First-principles data

r2SCAN+rVV10 gives Sn5P12S5 (Pm, No. 6) a density ρ of 3.74 g/cm³, an E_hull (compound itself excluded from the hull) of 22 meV atom⁻¹ and a cohesive energy of 3.64 eV/atom.
r2SCAN+rVV10 predicts that Ga8Te7Se5 (P1, No. 1) has a heat of formation of -0.50 eV/atom.